monoclinic Zn2Cd2Se3Te (space group Cm, #8), As incorporated on the Se sublattice (As_Se) (site 1 of 6), 1/12 substitution
functional: r²SCAN
lattice parameter a: 28.77 angstrom
b-axis lattice constant: 4.194 angstrom
c-axis lattice parameter: 7.404 angstrom
average nearest-neighbor distance at the 4-coordinate dopant site: 2.496 angstrom
volumetric strain based on volume per atom: -0.263 %

Fe4PtPd (space group F-43m)
functional: GGA-PBEsol
lattice parameter a: 6.655 angstrom